Simulation summary

amorphous In-Ga-Zn-O (In:Ga:Zn = 1:1:2), 18 In atoms, defect-free, quenched sample 7; r²SCAN with semicore states (remark: such values missed their lab check, which had only other elements; a learned potential made the glass); mean absolute ¹¹⁵In quadrupolar coupling constant C_Q over all sites: 225 MHz; mean absolute ¹¹⁵In quadrupolar coupling constant C_Q over the 6 sites coordinated by 5 O atoms: 237 MHz; mean absolute ¹¹⁵In quadrupolar coupling constant C_Q over the 11 sites coordinated by 6 O atoms: 216 MHz
amorphous In-Ga-Zn oxide (In:Ga:Zn = 2:1:1), 36 In atoms, defect-free, quenched sample 8; LAK on r²SCAN geometries (remark: such values missed their lab check, which had only other elements; a learned potential made the glass); mean absolute ¹¹⁵In quadrupolar coupling constant C_Q over all sites: 181 MHz; mean absolute ¹¹⁵In quadrupolar coupling constant C_Q over the 8 sites coordinated by 5 O atoms: 185 MHz; mean absolute ¹¹⁵In quadrupolar coupling constant C_Q over the 25 sites coordinated by 6 O atoms: 178 MHz